{"formula": "alpha-quartz SiO2", "sg": "P3221", "case": "F on O's site next to Sn on Si's site, net spin 0 μB at charge +1 and 1 μB at charge 0, in a metastable form at charge +1", "xc": "HISS", "remark": "it has rearranged away from the named sites; such values missed their lab check", "relaxation energy (charge +1, from the geometry of charge 0) [eV]": 2.08, "relaxation energy (charge 0, from the geometry of charge +1) [eV]": 2.34}
{"formula": "wurtzite GaN", "sg": "P63mc", "case": "Ge on Ga's site next to Li on Ga's site, net spin 1 μB at charge 0 and 0 μB at charge -1", "xc": "DD-r2SCAN", "remark": "such values missed their lab check", "relaxation energy (charge 0, from the geometry of charge -1) [eV]": 0.67, "Huang Rhys factor (charge 0, from the geometry of charge -1)": 16, "effective phonon energy (charge 0, along the 0/-1 configuration coordinate) [meV]": 37, "relaxation energy (charge -1, from the geometry of charge 0) [eV]": 0.84, "Huang Rhys factor (charge -1, from the geometry of charge 0)": 17, "effective phonon energy (charge -1, along the 0/-1 configuration coordinate) [meV]": 44}
{"formula": "diamond cubic Si", "sg": "#227", "case": "C_i–B_Si complex, net spin 0 μB at charge +1 and 1 μB at charge 0", "xc": "HISS", "remark": "such values missed their lab check", "relaxation energy (charge +1, from the geometry of charge 0) [eV]": 0.24}
{"formula": "4H-SiC", "sg": "P63mc", "case": "Cl on C's site next to interstitial F, on the quasi-cubic site of C, net spin 0 μB at charge +2 and 1 μB at charge +1", "xc": "DFT-HSE06", "remark": "such values missed their lab check", "relaxation energy (charge +2, from the geometry of charge +1) [eV]": 0.64, "Huang Rhys factor (charge +2, from the geometry of charge +1)": 13, "effective phonon energy (charge +2, along the +2/+1 configuration coordinate) [meV]": 47, "relaxation energy (charge +1, from the geometry of charge +2) [eV]": 0.34, "Huang Rhys factor (charge +1, from the geometry of charge +2)": 7.2, "effective phonon energy (charge +1, along the +2/+1 configuration coordinate) [meV]": 38}
{"formula": "sinoite (Si2N2O)", "case": "B_Si, net spin 2 μB at charge +1 and 1 μB at charge 0", "xc": "DD-r2SCAN", "remark": "such values missed their lab check", "relaxation energy (charge +1, from the geometry of charge 0) [eV]": 1.09, "Huang Rhys factor (charge +1, from the geometry of charge 0)": 14, "effective phonon energy (charge +1, along the +1/0 configuration coordinate) [meV]": 71, "relaxation energy (charge 0, from the geometry of charge +1) [eV]": 1.19, "Huang Rhys factor (charge 0, from the geometry of charge +1)": 14, "effective phonon energy (charge 0, along the +1/0 configuration coordinate) [meV]": 80}
{"formula": "bixbyite Y2O3", "case": "Fe_Y, on the Y site with 6 O neighbours at a mean 2.28 Å, net spin 4 μB at charge -1 and 3 μB at charge -2, in a metastable form at charge -1", "xc": "DFT-r2SCAN", "remark": "from an extrapolated curve; such values missed their lab check", "relaxation energy (charge -2, from the geometry of charge -1) [eV]": 1.15, "Huang Rhys factor (charge -2, from the geometry of charge -1)": 32}
{"formula": "cubic BAs", "case": "Li_B", "xc": "r2SCAN with HSE06 band edges", "remark": "unreliable, as a larger cell changes the relaxation energy greatly", "relaxation energy (hole capture at charge -2) [eV]": 0.13, "mean phonon energy (hole capture at charge -2) [meV]": 66}
{"formula": "ordered Hf0.5Zr0.5O2", "sg": "#7", "case": "H_i–C_O complex, on the O site with 1 Hf + 2 Zr neighbours at a mean 2.11 Å, net spin 0 μB at charge +3 and 1 μB at charge +2, in a metastable form at charge +2", "xc": "DFT-HSE06", "remark": "it has rearranged away from the named sites; one charge is never the lowest (negative U); such values missed their lab check", "relaxation energy (charge +3, from the geometry of charge +2) [eV]": 2.64, "Huang Rhys factor (charge +3, from the geometry of charge +2)": 38, "effective phonon energy (charge +3, along the +3/+2 configuration coordinate) [meV]": 69, "relaxation energy (charge +2, from the geometry of charge +3) [eV]": 2.29, "Huang Rhys factor (charge +2, from the geometry of charge +3)": 50, "effective phonon energy (charge +2, along the +3/+2 configuration coordinate) [meV]": 43}
{"formula": "rhombohedral LaAlO3", "sg": "#167", "case": "Va_La, net spin 4 μB at charge +1 and 3 μB at charge 0", "xc": "DD-r2SCAN", "remark": "the spin is unsure; from an extrapolated curve; such values missed their lab check", "relaxation energy (charge +1, from the geometry of charge 0) [eV]": 1.11, "Huang Rhys factor (charge +1, from the geometry of charge 0)": 33}
{"formula": "beta-Si3N4", "sg": "#176", "case": "C_N–B_Si complex, on the N site with 3 Si neighbours at a mean 1.74 Å, net spin 1 μB at charge -1 and 0 μB at charge -2, in a metastable form at charge -1", "xc": "DFT-r2SCAN", "remark": "the pair isn't bound at some charges; such values missed their lab check", "relaxation energy (charge -1, from the geometry of charge -2) [eV]": 0.76, "Huang Rhys factor (charge -1, from the geometry of charge -2)": 9.1, "effective phonon energy (charge -1, along the -1/-2 configuration coordinate) [meV]": 73, "relaxation energy (charge -2, from the geometry of charge -1) [eV]": 0.75, "Huang Rhys factor (charge -2, from the geometry of charge -1)": 8.9, "effective phonon energy (charge -2, along the -1/-2 configuration coordinate) [meV]": 74}
{"formula": "MgO", "sg": "Fm-3m", "case": "Tc on Mg's site, net spin 2 μB at charge +3 and 3 μB at charge +2", "xc": "DD-r2SCAN", "remark": "such values missed their lab check", "relaxation energy (charge +3, from the geometry of charge +2) [eV]": 1.18, "Huang Rhys factor (charge +3, from the geometry of charge +2)": 14, "effective phonon energy (charge +3, along the +3/+2 configuration coordinate) [meV]": 78, "relaxation energy (charge +2, from the geometry of charge +3) [eV]": 1.23, "Huang Rhys factor (charge +2, from the geometry of charge +3)": 15, "effective phonon energy (charge +2, along the +3/+2 configuration coordinate) [meV]": 76}
{"formula": "InGaZnO4", "sg": "P2/m", "case": "Zn on Ga's site next to a vacancy of Ga, with its cations ordered, net spin 3 μB at charge +1 and 2 μB at charge 0, in a metastable form at charge +1", "xc": "DFT-r2SCAN", "remark": "the same atoms are lower as another defect; one charge would lose its carrier to a band; from an extrapolated curve; such values missed their lab check", "relaxation energy (charge +1, from the geometry of charge 0) [eV]": 0.35}